## (110)-oriented Hg₂SeTe surface in Pmn2₁, no. 31, film 12.0 angstroms in thickness
TASK results
electron affinity: 3.76 eV

## TiV2Ru in F-43m, neutral V-on-Ru antisite, 32-atom cell, from the pure elements
PET-OMAD-S (machine-learned potential) results
formation energy: 0.98 eV

## Ta₄B₃Sn in P6₃/mmc, no. 194, neutral antisite Sn on the Ta sublattice (6-fold site), 48-atom cell, chemical potentials of the pure elements
DFT-PBEsol results
formation energy: 5.97 eV

## Sc₄Ge₂O in I4/mmm, no. 139, Ge-site Bi, substitution level 1/10
DFT (r2SCAN) results
density of states within about 0.4 eV of the Fermi level: 0.750 states/eV per atom

## (010)-oriented ZnCu₅Sc₆ surface in Cmmm, no. 65, film 6.8 angstroms in thickness
DFT-PBEsol results
remark: doubtful
density of states within about 0.2 eV of the Fermi level: 0.964 states/eV per atom

## (001)-oriented HfBaSe₃ surface in Cmcm, no. 63, film 10.4 angstroms in thickness
r2SCAN+SOC results
remark: doubtful: it includes the strain energy of another functional's geometry
surface energy: 0.39 J/m2

## Sn₂Cu₃PdCo₂ in Fmmm, no. 69
DFT (r2SCAN) results
remark: doubtful
net magnetic moment: 0.39 μB/atom

## Y2Rh2Zn in Immm
r2SCAN+D3(BJ) results
density of states within about 0.2 eV of the Fermi level: 0.487 states/eV per atom

## Mn3Si4 in I4/mmm, (001) surface, 9.2 Å film
hybrid DFT (HSE06) results
density of states within about 0.2 eV of the Fermi level: 0.258 states/eV per atom
spin polarisation near the Fermi level: -26.11 %
largest spin moment on one atom: 1.052 μB

## AlIn₂ScN₄ in Amm2, no. 38, Sc-site Mg, substitution level 1/4
DFT (r2SCAN) results
net spin moment of the cell: 1 μB
largest spin moment on one atom: 0.126 μB

## ZrTe₂S in P2₁/m, no. 11
rev-vdW-DF2 results
density of states within about 0.4 eV of the Fermi level: 0.241 states/eV per atom
energy of mixing from ZrS3 and ZrTe3 in the P21/m structure: 23.30 meV/atom

## (010)-oriented V₂Se₃ surface in Cm, no. 8, film 10.3 angstroms in thickness
MACE-MPA-0 (machine-learned potential) results
surface energy: 0.18 J/m2

## Sc₅Sb₃S in P3̄1m, no. 162, S-site N, substitution level 1/6
DFT (r2SCAN) results
density of states within about 0.4 eV of the Fermi level: 0.690 states/eV per atom

## (010)-oriented Zn₂BeS₃ surface in Imm2, no. 44, film 21.9 angstroms in thickness
hybrid DFT (HSE06) results
theoretical smallest direct gap: 4.032 eV

## (001)-oriented AlPtSc surface in Pnma, no. 62, film 3.8 angstroms in thickness
HSE12s+SOC results
theoretical band gap: 0.00 eV

## Zn₂SrF₆ in P3̄1m, no. 162
DFT-PBEsol results
shear modulus (Hill average): 25.76 GPa
Young's modulus (Hill average): 69.12 GPa
elastic constant C11: 113.1 GPa
elastic constant C12: 63.85 GPa
elastic constant C13: 57.00 GPa

## (010)-oriented W₂SrO₆ surface in C2/m, no. 12, film 4.4 angstroms in thickness
r2SCAN+rVV10 results
theoretical band gap: 2.97 eV

## Sc₃O in P6₃/mcm, no. 193, neutral C in an interstitial position, Sc-rich case, periodic cell with 24 atoms
AM05 results
remark: doubtful: it includes the strain energy of another functional's geometry
formation energy: -1.21 eV

## SnFe₃Hf₂ in P6₃/mmc, no. 194, neutral Hf vacancy, 36-atom cell, chemical potentials of the pure elements
DFT (r2SCAN) results
formation energy: 3.15 eV

## La2Rh2Zn in C2/c
BEEF-vdW results
remark: doubtful: it includes the strain energy of another functional's geometry
formation energy: -0.70 eV/atom

## Cd₃STe₂ in Imm2, no. 44, neutral Li in an interstitial position, 30-atom cell, chemical potentials of the pure elements
PET-OMat-S+D3(BJ) (machine-learned potential) results
formation energy: -0.85 eV

## V5Cr3 in P4/mmm, (110) surface, 6.1 Å film
hybrid DFT (HSE06) results
remark: doubtful: it includes the strain energy of another functional's geometry
surface energy: 3.12 J/m2

## ZrHf₃O in Pm3̄m, no. 221, O-site N, doped with 25% nitrogen
DFT (LDA) results
density of states within about 0.4 eV of the Fermi level: 0.713 states/eV per atom

## double perovskite CoCa₂TeO₆, Ca-site Sr, substitution level 1/8
r2SCAN+rVV10 results
net spin moment of the cell: 12 μB
largest spin moment on one atom: 2.635 μB